Task: estimate the Tersoff (force field) result for beta-cristobalite silicon(IV) oxide [I-42d] (uniaxial strain ∥ [100]: +1%).
Answer: ΔE vs. the undeformed cell 0.366 meV atom⁻¹ and uniaxial normal stress (compression negative) 0.752 GPa

Task: estimate the GGA-PBEsol result for magnesium mercury sulfide (Mg2Hg5S7) [R3m] (+4.5% shear, axes [0001] and [1-100]).
Answer: ΔE vs. the undeformed cell 2.202 meV atom⁻¹ and shear component of the stress tensor 0.643 GPa

Task: estimate the PET-OMAD-S (machine-learned potential) result for SbAsN6 [R3] (+1.5% uniaxial strain along [11-20], other dimensions held).
Answer: ΔE vs. the undeformed cell 0.842 meV atom⁻¹ and uniaxial normal stress (compression negative) 1.535 GPa

Task: estimate the SevenNet-l3i5 (machine-learned potential) result for barium yttrium fluoride (BaYF5) [P4/mmm] (biaxially strained by -0.75% in the (001) plane).
Answer: ΔE vs. the undeformed cell 0.983 meV atom⁻¹ and average in-plane stress (tensile positive) -1.443 GPa

Task: estimate the Stillinger-Weber (force field) result for CdHg3STe3 [Amm2] (+0.8% biaxial strain in the (001) plane).
Answer: ΔE vs. the undeformed cell 0.767 meV atom⁻¹ and average in-plane stress (tensile positive) 0.472 GPa

Q: What does GFN1-xTB (tight binding) give for zirconium molybdenum sulfide (ZrMoS4) [Pm] (biaxially strained by -1.5% in the (001) plane) (remark: doubtful: it relaxed to a cell whose proportions differ from the given one's by over 8%)?
A: The ΔE vs. the undeformed cell is 4.633 meV atom⁻¹ and the average in-plane stress (tensile positive) is -2.609 GPa.

Task: estimate the GGA-PBEsol result for CsLiCu2Br4 [I222] (-0.5% uniaxial strain along [100]).
Answer: ΔE vs. the undeformed cell 0.033 meV atom⁻¹ and uniaxial normal stress (compression negative) -0.068 GPa

Q: What does r²SCAN give for Al2SeTe3Zn [P1] (uniaxial strain ∥ [001]: -0.75%)?
A: The ΔE vs. the undeformed cell is 0.307 meV atom⁻¹ and the uniaxial normal stress (compression negative) is -0.448 GPa.

Task: estimate the rev-vdW-DF2 result for hafnium(IV) selenide (HfSe2) [R-3m] ((0001)-plane biaxial strain: +3%, cell clamped out of plane).
Answer: ΔE vs. the undeformed cell 18.28 meV atom⁻¹ and average in-plane stress (tensile positive) 3.603 GPa

Task: estimate the LDA result for ordered Ga0.5Al0.5P [P-4m2] ((110)-plane biaxial strain: -2.4%, cell clamped out of plane).
Answer: ΔE vs. the undeformed cell 14.98 meV atom⁻¹ and average in-plane stress (tensile positive) -5.254 GPa

Task: estimate the r²SCAN result for lead tin telluride (Pb4SnTe5) [R-3m] (biaxially strained by -3% in the (0001) plane).
Answer: ΔE vs. the undeformed cell 12.97 meV atom⁻¹ and average in-plane stress (tensile positive) -2.070 GPa

Task: estimate the PET-OMat-S (machine-learned potential) result for V4Ni intermetallic [C2/m] (biaxially strained by +3% in the (001) plane).
Answer: ΔE vs. the undeformed cell 16.75 meV atom⁻¹ and average in-plane stress (tensile positive) 7.160 GPa